DFT results

Crystal & Case & Method & Remark & Formation energy of the defect with charge q = 0 [eV] \\
\hline
H interstitial near the HfO$_2$/GaN(0001) interface & 1.3 Å into a-HfO$_2$ from interface 1, Ga-face GaN(0001)/a-HfO$_2$, bonded to 1 O for q = +1, to 2 Hf for q = -1, E$_F$ = VBM of GaN, relative to H$_2$ molecules & HISS & one site in one model; the H stays a proton, with its electrons on the stack's own atoms; not checked against measurements & 1.23 \\